Al2SbP (I-42d) was studied in r²SCAN+rVV10, where its crystal density equals 3.52 g cm⁻³, its formation energy ΔEcp relative to the most competing phases equals 36 meV/atom and its atomisation energy per atom equals 3.90 eV atom⁻¹. Sc7Hg2Te2 (Imm2) was studied in r²SCAN+rVV10, where its elastic shear modulus equals 35 GPa and its Young's modulus of elasticity equals 91 GPa. Within the study of adsorption in HSE06+D4 (starting from r²SCAN's structures), boron subarsenide (01-12) (R-3m) (slab: large) is found to have an oxygen adsorption energy E_ads at the HSE06-D4 level of 0.44 eV, a sulfur adsorption energy E_ads at the HSE06-D4 level of -1.80 eV and a difference in adsorption energies ΔE_ads(O) − ΔE_ads(S) from D4-corrected HSE06 of 2.247 eV. Within DFT (r2SCAN), AgSCN (R3m) is found to have a K0 of 28 GPa. Within RPBE, the (001) surface of Cu3Se2 (P-421m) is found to have a ΔE_ads(OH) at the RPBE level of 1.08 eV, a ΔE_ads(OOH) at the RPBE level of 4.38 eV and an E_ads(OH) − E_ads(OOH) (RPBE) of -3.296 eV. The (001) surface of CrSn15O32 (Fmmm) was studied in DFT (r2SCAN) (remark: may be polar), where its surface formation energy equals 1.32 J m-2. Fe4AlGe (P3m1) (spin-paired calculation) was studied in DFT (r2SCAN), where its mean atomic volume equals 11.0 Å3/atom. Within r²SCAN+rVV10, HfRhCu2 (001) (I4/mmm) is found to have a surface formation energy of 2.43 J m-2. Ni5Ge3 (C2/c) was studied in r²SCAN, from the Fermi surface, where its direction-averaged plasma frequency equals 3.50 eV. Within r²SCAN+U, Ca8Mo15O29(TeO3) (P1) is found to have a net magnetic moment μ of 0.00 μB/atom. Within DFT (r2SCAN), iridium(IV) sulfide (P-3m1) is found to have a net magnetic moment μ of 0.00 μB/atom. SrPt3Al2 (30-31) (P6/mmm) was studied in DFT (r2SCAN), where its work function Φ equals 3.85 eV.